SrCaNi2P2 (space group P-3m1) was studied in DFT-r2SCAN, where its zz component of the Sr electric-field-gradient tensor in its principal axis system equals -5.67 ×10²¹ V/m², its Sr quadrupolar asymmetry parameter η_Q equals 0.00, its unsigned quadrupole coupling constant (QCC) of Sr equals 41.8 MHz, its highest zero-field quadrupole resonance frequency of the Sr nuclei equals 6.97 MHz, its zz component of the Ca electric-field-gradient tensor in its principal axis system equals -1.36 ×10²¹ V/m² and its Ca quadrupolar asymmetry parameter η_Q equals 0.00.

Ti4NbGe3 (space group I4/mcm) was studied in DFT-r2SCAN, where its ΔH_f equals -0.68 eV/atom.